Crystal; Symmetry; Functional; Result
Nb2RhPt6; C2/m; r²SCAN; "shear modulus 107 GPa; Young's modulus 282 GPa; Poisson ratio 0.32; density 17.4 g/cm³; hydrostatic bulk modulus 261 GPa; universal anisotropy index 0.38"
rubidium hexafluorohafnate; P3̄m1; r²SCAN; "shear modulus 14.9 GPa; Young's modulus 38.0 GPa; Poisson ratio 0.28; density 4.99 g/cm³; hydrostatic bulk modulus 28.0 GPa; universal anisotropy index 0.14"
Ca2 Cl8 Pb1 Sn1; P2/m; r²SCAN+rVV10 shifted to the HSE06 gap; "onset of direct absorption at 1 per μm 4.29 eV; calculated onset above band gap 0.27 eV; onset of direct absorption at 10 per μm 4.67 eV; direct absorption at 589 nm 0.00 per μm; efficiency of an ideal solar cell 0.5 μm thick by direct absorption 0.0 %"
Cl8 Cs4 K3 Rb1; R3̄m; r²SCAN+rVV10; "electrons per atom (filled shells, Cl 3p) 5.8; band centre from the valence band top (filled shells, Cl 3p) -0.34 eV"
In1 Sc2 Se1; R3m; r²SCAN; "wavelength (dip in reflectance) 390 nm; reflectance (dip in reflectance) 33 %"
SrLa2Mg; P4mm; r²SCAN; "interband ε2 (3 eV) 5.9; interband ε2 (5 eV) 2.0"
Cl5 Cs3 Cu2; Pnma; r²SCAN+rVV10; "electron mass (along b) 0.41 m_e; electron mass (along c) 0.43 m_e; electron mass (along a) 0.45 m_e"
Ca2 Na2 S6 U1; C2/m; r²SCAN+rVV10; "electrons per atom (filled shells, U 6d) 2.9; electrons per atom (filled shells, U 5f) 2.8; band centre from the valence band top (filled shells, U 5f) -0.96 eV; electrons per atom (filled shells, S 3p) 4.8; band centre from the valence band top (filled shells, S 3p) -1.38 eV"
La6IrP2Se3; C2/m; r²SCAN+rVV10; "mean Bader charge (La) 1.62 e; mean Bader charge (Ir) -1.89 e; mean Bader charge (P) -1.82 e; mean Bader charge (Se) -1.39 e"
Mn1 S6 Sb4 Se1; C2/m; HSE06; "calculated least direct gap 1.01 eV; calculated band gap with spin-orbit coupling 0.88 eV"
Cd3 Cl3 P1; P3̄m1; r²SCAN+rVV10 shifted to the HSE06 gap; "refractive index at long wavelengths 2.12; electronic permittivity 4.49; refractive index at 589 nm 2.21; birefringence at long wavelengths 0.069; birefringence at 589 nm 0.081; Abbe number 15"
Au1 Ga4 Ru1 Y2; Amm2; r²SCAN; calculated band gap 0.00 eV